DFT results

formula	space group	case	method	remark	highest zone-center phonon frequency [cm⁻¹]
Mg3HgS4	P-43m	-	PET-OMAD-S (machine-learned potential)	without LO-TO splitting	342
Ti2MnVPt4	Cmmm, No. 65	-	hybrid DFT (HSE06)	without LO-TO splitting	297
tetragonal Ca<sub>2</sub>In<sub>2</sub>O<sub>5</sub>	I-42m, no. 121	-	DFT (r2SCAN)	without LO-TO splitting	668
trigonal CoAgSn<sub>2</sub>	P-3m1, no. 164	-	DFT-PBEsol	without LO-TO splitting	227
orthorhombic Pb<sub>3</sub>STe<sub>2</sub>	Imm2, no. 44	at the lattice parameters of Hg<sub>3</sub>STe<sub>2</sub>	DFT (r2SCAN)	doubtful: the cells may differ in a second way, such as a distortion that only some of them made, so their differences needn't come from the stated change; without LO-TO splitting	240
rhombohedral Hf<sub>2</sub>AlN	R-3m, no. 166	-	SevenNet-0 (machine-learned potential)	without LO-TO splitting	417
trigonal MgZn<sub>3</sub>Se<sub>2</sub>Te<sub>2</sub>	P3m1, no. 156	(0001) biaxial strain, ε<sub>∥</sub> = -3.6%, ε<sub>⊥</sub> = 0	DFT-PBEsol	without LO-TO splitting	336
monoclinic PbCdSn<sub>2</sub>Se<sub>4</sub>	P2/m, no. 10	+0.75% [100] uniaxial strain	DFT (r2SCAN)	without LO-TO splitting	153
MgZr3C	Pm-3m	-	DFT-PBEsol	without LO-TO splitting	580
rhombohedral lutetium(III) selenide	R-3c, no. 167	-	DFT-PBEsol	without LO-TO splitting	200
monoclinic RbSiH<sub>2</sub>	C2, no. 5	ε<sub>biax</sub> = +1% in the (100) plane	DFT-PBEsol	without LO-TO splitting	1875
monoclinic Ge<sub>5</sub>C<sub>3</sub>	Cm, no. 8	ε<sub>biax</sub> = +1% in the (001) plane	DFT (r2SCAN)	without LO-TO splitting	859